DFT results

tetragonal V<sub>2</sub>MnFeIr<sub>2</sub>Al<sub>2</sub> (No. 115) was studied in DFT-r2SCAN, where its max. atomic-sphere spin moment m<sub>s</sub> equals 2.09 μ_B.

AgSH (Aem2) was studied in DFT-r2SCAN, where its electronic band gap at the r2SCAN level without SOC equals 1.82 eV.

tetragonal K<sub>2</sub>H<sub>2</sub>S (No. 139) was studied in DFT-r2SCAN, where its m<sub>n</sub>* parallel to the (001) plane equals 1.5 m_e and its electron effective mass along the c axis equals 0.28 m_e.

monoclinic CaP<sub>4</sub>O<sub>11</sub> (No. 14) was studied in DFT-HSE06, where its calculated band-gap energy equals 7.42 eV.